{"formula": "Al(C2H5)2(hfac) adsorbed on Al-terminated θ-CuAl2(001)", "case": "hfac: hexafluoroacetylacetonate", "xc": "rev-vdW-DF2", "shortest bond from adsorbate O to surface Al [Å]": 1.93, "shortest bond from adsorbate C to surface Al [Å]": 2.21, "longest Al-C bond length within the adsorbate [Å]": 1.99, "longest C-C bond length within the adsorbate [Å]": 1.54, "longest Al-O bond length within the adsorbate [Å]": 1.94, "longest O-C bond length within the adsorbate [Å]": 1.46}
{"formula": "tBuOH adsorbed on bare α-Al2O3(0001)", "case": "molecularly adsorbed at 0.73 per nm²", "xc": "r²SCAN+rVV10", "shortest bond from adsorbate O to surface Al [Å]": 1.88, "largest change in C-O bond length on adsorption [Å]": 0.055}